First-principles data

1. Zr2Rh2In in P4/mbm, neutral In interstitial, 30-atom cell, from the pure elements: BEEF-vdW (remark: doubtful: it includes the strain energy of another functional's geometry) formation energy 3.0 eV
2. calcium tungsten oxide in C2/c, no. 15, Lu dopant on a Ca site (Lu_Ca), 1/4 substitution: optB88-vdW (remark: doubtful: differences from other cells or methods may come from unequal k-meshes, smearings or other settings) maximum local spin moment 0.550 μB
3. scandium iridium chromium oxide (Sc₂IrCrO₈) in Cmmm, no. 65, Cl dopant on an O site (Cl_O) (next to 1 Cr and 2 Sc), Cl doping level: 12.5%: DFT-LDA density of states within about 0.4 eV of the Fermi energy 0.488 states/eV per atom, spin polarisation in the vicinity of the Fermi level 13.92 %, total magnetization of the cell 0.846 μB, maximum local spin moment 1.801 μB
4. Ag₅Te₂Se in C2/c, no. 15: r²SCAN volume per atom 26 A^3/atom
5. Heusler MnCo₂Si, Na dopant on a Si site (Na_Si), 1/8 substitution: r2SCAN-L density of states within about 0.4 eV of the Fermi energy 0.356 states/eV per atom, spin polarisation in the vicinity of the Fermi level 87.69 %, total magnetization of the cell 37 μB, maximum local spin moment 3.048 μB
6. Ir₃Co intermetallic in P-6m2, no. 187, (11-20) surface, film 8.1 angstroms in thickness: r²SCAN density of states within about 0.2 eV of the Fermi energy 1.073 states/eV per atom, spin polarisation in the vicinity of the Fermi level -4.36 %, maximum local spin moment 2.234 μB
7. zirconium tantalum tungsten carbide (ZrTa₂WC₄) in I-4m2, no. 119: HSE (remark: doubtful: it includes the strain energy of another functional's geometry) formation energy -0.6 eV per atom
8. vanadium silver telluride (V₄AgTe₈) in I-4m2, no. 119, neutral Ag on the Te site (Ag_Te) (4-fold site), 26-site supercell, all Δμ = 0 relative to the elemental phases: HSE (remark: doubtful: it includes the strain energy of another functional's geometry) formation energy 1.6 eV
9. palladium germanide (Pd₂₅Ge₉) in P-3, no. 147, Sn dopant on a Ge site (Sn_Ge) (8-fold site), 1/9 substitution: GGA-PBEsol density of states within about 0.4 eV of the Fermi energy 0.433 states/eV per atom
10. HfPdZn₄ intermetallic in P4/mmm, no. 123: r²SCAN density of states within about 0.2 eV of the Fermi energy 0.429 states/eV per atom
11. ZrTi2Se6 in C2/m, sheet, 2 layers: rVV10 density of states within about 0.2 eV of the Fermi energy 0.240 states/eV per atom
12. WPd₁₂ intermetallic in Im-3, no. 204, (001) surface, film 3.7 angstroms in thickness: vdW-DF3-opt2 density of states within about 0.2 eV of the Fermi energy 1.319 states/eV per atom
13. La2Rh2Zn, (001) film, about 12 Å thick (on the ordered crystal's own axes), with Cu for the outermost Rh: GGA-PBEsol ⟨d_NN⟩ 2.664 Å, vertical distance between the top and bottom atoms 10.78 Å, nearest-neighbor distance between a substituted site and the rest of the film 2.470 Å
14. BaAu2GaAl in Cmme, Cd substituting for Au (4-fold site), 1 in 12: r²SCAN substitution energy E_sub 0.9 eV
15. Zr₄NiGa intermetallic in P4/mcc, no. 124: r²SCAN density of states within about 0.4 eV of the Fermi energy 1.161 states/eV per atom
16. tantalum gold sulfide (Ta₁₄AuS₂) in R-3, no. 148, Te dopant on a S site (Te_S), 1/4 substitution: GGA-PBEsol density of states within about 0.4 eV of the Fermi energy 0.682 states/eV per atom
17. Hf₅Ga intermetallic in Cmmm, no. 65, (010) surface, film 19.6 angstroms in thickness: GGA-PBEsol electron work function 4.3 eV
18. strontium lanthanum hafnium oxide (SrLa₂HfO₆) in R3, no. 146, S dopant on an O site (S_O) (next to 1 Hf, 2 La and 1 Sr), 1/18 substitution: HSE a 6.065 Å, unit-cell edge length c 15.43 Å, mean dopant–neighbour distance over the 4 closest atoms 2.748 Å, ΔV_atom/V_atom 2.792 %
19. TaIrZn2 in F-43m: HSE (remark: doubtful: it includes the strain energy of another functional's geometry) formation energy -0.4 eV per atom
20. 1T-platinum diselenide, vanadium dopant on a Pt site, 1/9 substitution: HSE06+D3(BJ) substitution energy E_sub -0.9 eV
21. In6P5As in Pmm2: HSE computed max. energy gap near E_F 1.181 eV, computed HOMO-LUMO energy gap ΔE_HL 1.181 eV
22. Au₂Cu₃ intermetallic, (001) film, roughly 15 Å in thickness, outermost Au sites occupied by Ag: HSE computed band-gap energy 0.0 eV
23. beryllium zinc sulfide (BeZnS₂) in Pna2₁, no. 33, (100) surface, film 12.4 angstroms in thickness: r²SCAN conduction band minimum below the vacuum level 2.8 eV
24. KTl intermetallic, (11-20) film, ≈11-Å-thick layer: GGA-PBEsol a 9.237 Å, length of lattice vector b 12.39 Å, ⟨d_NN⟩ 3.340 Å, vertical distance between the top and bottom atoms 9.179 Å
25. MnGaGe in P4/nmm, Ti substituting for Mn, 1 in 8: GGA-PBEsol density of states within about 0.4 eV of the Fermi energy 0.539 states/eV per atom, spin polarisation in the vicinity of the Fermi level -10.49 %, total magnetization of the cell 14.09 μB, maximum local spin moment 2.164 μB
26. stannite Cu₂HgSiTe₄(100) surface, film 15.2 angstroms in thickness: SevenNet-0 (machine-learned potential) γ_surf 0.3 J/m²
27. Ba₂OHI(100) surface in C2/m, no. 12, film 12.2 angstroms in thickness: DFT-LDA ionization energy 4.9 eV
28. ScPt3Al2 in P63/mmc: DFT-LDA (remark: doubtful: it includes the strain energy of another functional's geometry) formation energy -1.2 eV per atom
29. beryllium tin antimonide (BeSnSb₂) in I-42d, no. 122, (110) surface, film 14.9 angstroms in thickness: v2-sregTM conduction band minimum below the vacuum level 4.6 eV
30. CuInSTe in Cc, (010) surface, 12.4 Å film: r²SCAN ionization energy 5.0 eV
31. stage-1 LiC₆: DFT-LDA (remark: doubtful: it includes the strain energy of another functional's geometry) formation energy -0.1 eV per atom
32. AlSeAt in C2/m, no. 12, neutral native At interstitial (Atᵢ), 36-site supercell, all Δμ = 0 relative to the elemental phases: MS-B86bl (remark: doubtful: it includes the strain energy of another functional's geometry) formation energy 1.4 eV